Simulation summary

r2SCAN on r2SCAN+rVV10 geometries run on pristine monoclinic ZrO2(-111), intact adsorbed Ru(EtCp)2, θ = 0.75 nm⁻² finished: shift of the vacuum level by the adsorbate (relative to the adsorbate-free surface) = -0.74 eV
r2SCAN on r2SCAN+rVV10 geometries run on amorphous Al2O3 with 7.2 OH groups/nm², reacted Al(NMe2)3 (turned into C6H19AlN3 (with H from the slab, on Al and O)), θ = 0.90 nm⁻² (remark: one small patch, and a learned potential made the glass; the surface is metastable, as it has a lower form; other products may be lower) finished: shift of the vacuum level by the adsorbate (relative to the adsorbate-free surface) = -1.10 eV
r2SCAN on r2SCAN+rVV10 geometries run on a-Si3N4 with 4.3 NH2/nm² and 4.3 NH/nm², reacted MeSO3H (split into CH3O3S (on Si) and H (on N)), θ = 0.86 nm⁻² (remark: one small patch, and a learned potential made the glass; the surface is metastable, as it has a lower form; other products may be lower) finished: shift of the vacuum level by the adsorbate (relative to the adsorbate-free surface) = -0.04 eV
r2SCAN on r2SCAN+rVV10 geometries run on amorphous SiO2 with 2.1 OSiMe3 and 2.1 OH per nm², reacted acetic acid (turned into C3H7O2 (with CH3 from the slab, on Si)), θ = 0.69 nm⁻² (remark: one small patch, and a learned potential made the glass; the surface is metastable, as it has a lower form; other products may be lower) finished: shift of the vacuum level by the adsorbate (relative to the adsorbate-free surface) = 0.14 eV
r2SCAN on r2SCAN+rVV10 geometries run on pristine p(2×2)-reconstructed Si(100) with buckled dimers, reacted ClF3 (split into Cl (on Si) and 3 × F (on Si)), θ = 0.85 nm⁻² (remark: other products may be lower) finished: shift of the vacuum level by the adsorbate (relative to the adsorbate-free surface) = 0.56 eV
r2SCAN on r2SCAN+rVV10 geometries run on pristine p(2×2)-reconstructed Ge(100) with buckled dimers, reacted InMe3 (split into C2H6In (on Ge) and CH3 (on Ge)), θ = 0.78 nm⁻² (remark: other products may be lower) finished: shift of the vacuum level by the adsorbate (relative to the adsorbate-free surface) = -0.48 eV
r2SCAN on r2SCAN+rVV10 geometries run on pristine monoclinic HfO2(-111), reacted ClF3 (split into ClF (on O) and 2 × F (on Hf)), θ = 0.76 nm⁻² (remark: other products may be lower) finished: shift of the vacuum level by the adsorbate (relative to the adsorbate-free surface) = -0.05 eV
r2SCAN on r2SCAN+rVV10 geometries run on Si0.5Ge0.5(100), with OH on each dimer's Si and H on its Ge, on alternate sides of the row, reacted InMe3 (split into C2H6In (on Ge and O) and CH3 (on Si)), coverage 0.82 per nm² (remark: one random arrangement of the alloy; other products may be lower) finished: shift of the vacuum level by the adsorbate (relative to the adsorbate-free surface) = -0.22 eV
r2SCAN on r2SCAN+rVV10 geometries run on amorphous InGaZnO4 with 6.9 OH groups/nm², reacted SiCl4 (split into Cl3Si (on O) and Cl (on Ga)), θ = 0.86 nm⁻² (remark: one small patch, and a learned potential made the glass; the surface is metastable, as it has a lower form; other products may be lower) finished: shift of the vacuum level by the adsorbate (relative to the adsorbate-free surface) = 0.13 eV
r2SCAN on r2SCAN+rVV10 geometries run on hydroxyl-covered wurtzite-type ZnO(0001) bearing 5.6 bridge-bonded OH groups per square nanometer, intact adsorbed acetic acid, θ = 0.92 nm⁻² (remark: the slab has an unscreened polarization field; at best metastable, as a reacted form is lower; a bond of the surface opens) finished: shift of the vacuum level by the adsorbate (relative to the adsorbate-free surface) = 1.03 eV